First-principles data

compound	space group	system	method	remark	result	experiment
polar orthorhombic Hf0.5Zr0.5O2 (space group Pca2_1) with 6.25% of the cations replaced by Zn and 6.25% by W	-	stress-free, one quasi-random Hf14Zr14Zn2W2O64 cell	DFT (LDA)	not checked against measurements	lattice constant a 5.188 Å; cell parameter b 4.975 Å; c-axis lattice constant 5.003 Å	-
perovskite-type BaZrO3 in which tin replaces 6 of the zirconium atoms in 8 formula units	-	one quasi-random cell, stress-free, space group P4/mmm, pseudocubic axes a ≤ b ≤ c	r2SCAN+rVV10	not checked against measurements	a 4.134 Å; unit-cell edge length b 4.134 Å; c lattice parameter 4.151 Å; cell volume divided by the number of formula units 70.94 Å³; average inter-octahedral bond angle at the shared anions 180.0 °	-
(001)-stacked superlattice of perovskite-structured SrTiO3 and SrZrO3	-	2 and 2 cation planes in turn, stress-free, space group Pmc21, pseudocubic axes a ≤ b	DFT (LDA)	not checked against measurements	a 3.971 Å; unit-cell edge length b 3.971 Å; c lattice parameter 3.947 Å; cell volume divided by the number of formula units 62.24 Å³; average inter-octahedral bond angle at the shared anions 160.0 °; largest deviation of α, β or γ from 90° 0.2 °	-
zinc blende Al0.67Sc0.33N with Ca on 2.08% of the cation sites and Si on 2.08% of the cation sites	-	stress-free, one quasi-random Al30Sc16SiCaN48 cell	DFT (LDA)	not checked against measurements	lattice constant a 4.507 Å	-
(Zn, Ti) co-doped layered hexagonal GaN with 16.7% Zn and 16.7% Ti on the cation sites, layers held flat	-	clamped to the wurtzite phase's (0001) plane at -2% biaxial strain, one quasi-random Ga32Zn8Ti8N48 cell	r2SCAN+rVV10	not checked against measurements	lattice constant a 3.145 Å; c-axis lattice constant 5.192 Å	-
(Li, Hf) co-doped layered hexagonal GaN with 2.08% Li and 4.17% Hf on the cation sites, layers held flat	-	stress-free, one quasi-random Ga45Hf2LiN48 cell	DFT (LDA)	not checked against measurements	lattice constant a 3.297 Å; c-axis lattice constant 4.663 Å	-
rutile-type TiO2 with 4 substitutional P and 1 vacancy, both on the Ti sublattice, per 12 formula units	-	lowest arrangement found, stress-free, space group C2, the ideal rutile cell's axes a ≤ b	DFT-PBEsol	not checked against measurements; the rutile cell is partly reconstructed	a 4.549 Å; unit-cell edge length b 4.555 Å; c lattice parameter 3.377 Å; cell volume divided by the number of formula units 33.96 Å³; largest deviation of α, β or γ from 90° 13.9 °	-
perovskite SrZrO3 with 2 Na substituting for Sr and 1 O vacancy per 8 formula units	-	lowest arrangement found, stress-free, space group Pm, pseudocubic axes a ≤ b ≤ c	DFT (LDA)	not checked against measurements	a 4.020 Å; unit-cell edge length b 4.041 Å; c lattice parameter 4.068 Å; cell volume divided by the number of formula units 66.09 Å³; average inter-octahedral bond angle at the shared anions 153.8 °; largest deviation of α, β or γ from 90° 0.6 °	-
rock salt GaN with Be on 8.33% of the cation sites and Hf on 8.33% of the cation sites	-	stress-free, one quasi-random Ga40Be4Hf4N48 cell	DFT (LDA)	not checked against measurements	lattice constant a 4.216 Å	-
perovskite CaTiO3 with 1 Na for Ca and 1 Ta for Ti in 8 formula units	-	one quasi-random cell, stress-free, space group P1, pseudocubic axes a ≤ b ≤ c	r2SCAN+rVV10	not checked against measurements	a 3.814 Å; unit-cell edge length b 3.818 Å; c lattice parameter 3.829 Å; cell volume divided by the number of formula units 55.75 Å³	-
magnesium aluminium oxide (MgAl2O4)	#227	spinel structure	RPBE	-	a 8.226 Å	a = 8.09 Å
a (101) superlattice of rutile TiO2 and ZrO2	-	2 and 2 cation planes in turn, stress-free, space group P21/c, the ideal rutile cell's axes	DFT (LDA)	not checked against measurements	a 4.666 Å; unit-cell edge length b 4.692 Å; c lattice parameter 3.079 Å; cell volume divided by the number of formula units 33.70 Å³; largest deviation of α, β or γ from 90° 0.2 °	-
polar orthorhombic Hf0.5Zr0.5O2 (space group Pca2_1) with 6.25% of the cations replaced by Sr and 12.5% by Ta	-	stress-free, one quasi-random Hf13Zr13Ta4Sr2O64 cell	DFT-PBEsol	not checked against measurements	lattice constant a 5.255 Å; cell parameter b 5.046 Å; c-axis lattice constant 5.098 Å	-
(B, Y) co-doped layered hexagonal AlN with 4.17% B and 4.17% Y on the cation sites, layers held flat	-	stress-free, one quasi-random Al44B2Y2N48 cell	DFT-r2SCAN	not checked against measurements	lattice constant a 3.284 Å; c-axis lattice constant 4.260 Å	-
(Sr, Ti) co-doped layered hexagonal GaN with 25% Sr and 25% Ti on the cation sites, layers held flat	-	stress-free, one quasi-random Ga24Sr12Ti12N48 cell	DFT (LDA)	not checked against measurements	lattice constant a 3.546 Å; c-axis lattice constant 4.719 Å	-
perovskite-type KTaO3 in which niobium replaces 4 of the tantalum atoms in 8 formula units	-	one quasi-random cell, stress-free, space group Cc, pseudocubic axes a ≤ b ≤ c	r2SCAN+rVV10	not checked against measurements	a 3.991 Å; unit-cell edge length b 3.992 Å; c lattice parameter 3.992 Å; cell volume divided by the number of formula units 63.62 Å³; average inter-octahedral bond angle at the shared anions 175.0 °	-